DFT results

Calculations on iron at an interstitial site in 3C-silicon carbide (#216) (neutral charge state, spin magnetic moment 2 μB) with PBEsol (remark: from a small supercell, whose images affect the defect strongly; the force constants are rough) yield a bond-stretching force constant k between Fe and its nearest C neighbor of 15.6 eV/Å², a bond-stretching force constant between iron and each of its 2nd to 4th closest carbon atoms of 9.7 eV/Å², a Fe–Si bond-stretching stiffness for each of the 3 Si atoms closest to Fe of 7.2 eV/Å² and a Fe–Si stretching force constant for the 4th to 6th nearest Si atoms of 4.1 eV/Å².